Formula	System	Functional	Remark	Result
gaseous InEt3	name: triethylindium	r2SCAN-D4//ωB97X-D3(BJ)	not checked against measurements	IE_v 7.88 eV; IP_ad 7.11 eV; EA (adiabatic) 0.46 eV; anion vertical detachment energy 1.10 eV
gas-phase dissociative ionization e⁻ + Te(NH2)(NEtMe) → Te(NH2) + NEtMe⁺ (rearranged) + 2 e⁻	-	ωB97M-V//ωB97X-D3(BJ)	not checked against measurements	thermodynamic energy threshold E_thr at 0 K 6.98 eV
polar o-phase (Pca21) ZrO₂ (101) film with 8 layers of metal ions and vacuum on both sides	polarization along c, H₂O adsorbed on both sides, 2 per side per 37 Å² surface cell	one-shot HSE06 on r2SCAN+rVV10 orbitals and geometries	not checked against measurements; it may have no barrier to the lower form; sensitive to the arrangement of H; only metastable; the k-mesh can miss a band edge	IP of the P+ surface 4.81 eV; ionization potential (IP) of the negative polar face 6.76 eV; E_vac − E_CBM at the positive polar face 0.59 eV; electron affinity (negative polarization face) 2.54 eV; computed VBM–CBM gap (counting any surface states) 4.22 eV
vacuum-separated Hf₀.₅Zr₀.₅O₂ (110) slab containing 6 cation planes and constructed from the tetragonal structure (space group P42/nmc)	hkl for a 3.6 × 3.6 × 5.2 Å cell, Hf/Zr planes alternating, 2 × (O → NH) per face per 26 Å²	r2SCAN+rVV10	not checked against measurements; it may have no barrier to the lower form; only metastable	surface energy σ (mean of both faces, relative to the crystal and free NH3 and H2O at 0 K) 3.27 J/m^2; E − E_ref (ref.: bulk monoclinic P21/c with isolated NH₃ and H₂O at 0 K) 987.1 meV per cation; reaction energy relative to the bare film per O replaced by NH, with NH₃ consumed and H₂O released (negative if favorable) 0.882 eV; ΔE above the lowest-energy configuration found for the same film 77 meV per cation